First-principles data

KSbF6 (Fm-3m), +1.5% uniaxial strain along [001] | r²SCAN | computed energy gap 6.43 eV
Na$_9$AsTe$_3$ (No. 221) | GGA-PBEsol | density 2.934 g/cm³ | average nearest-neighbor distance 2.980 Å | lattice parameter a 7.218 Å | mean bond length between the As site and its 8 nearest neighbours 2.851 Å
SrAgAl (No. 189) | GGA-PBEsol | C33 94.30 GPa | C44 33.98 GPa | Voigt-Reuss-Hill Poisson ratio ν$_{VRH}$ 0.274 | speed of sound (longitudinal, polycrystalline) 3.975 km s⁻¹ | transverse sound velocity v$_t$ of the polycrystalline aggregate 2.218 km s⁻¹ | Debye temperature from elastic wave velocities 255.1 K
Fe$_3$Pt$_4$Ga (No. 47) | PET-OMat-S (machine-learned potential) | average volume per atom 13.5 Å3/atom
Ca$_2$LaAg$_2$Al$_7$ (No. 166) | rVV10 | computed energy gap 0.00 eV
ordered Mg$_6$ZnIn$_{1.5}$Ga$_{0.5}$ (No. 174) | r²SCAN | density of states within about 0.4 eV of the Fermi energy 0.361 states/eV per atom
ordered AlAs$_{0.875}$Sb$_{0.125}$ (No. 121) | r²SCAN | density 3.787 g/cm³ | average nearest-neighbor distance 2.473 Å | lattice parameter a 5.741 Å | unit cell dimension c 22.94 Å | mean bond length between the Al site and its 4 nearest neighbours 2.486 Å
tetragonal urea (CH$_4$N$_2$O) | r2SCAN+D3(BJ) | hole effective mass (harmonic mean over directions) 4.790 m_e